We ran HSE06@PBE on a two-dimensional (2D) nanosheet of ordered SnSe0.5S1.5 and found that its calculated band gap is 1.94 eV.
When Ge2SiN4 (P21/m) (-1.5% equibiaxial strain in (001)) is calculated with PBE0@PBE, the calculated band gap is 5.34 eV.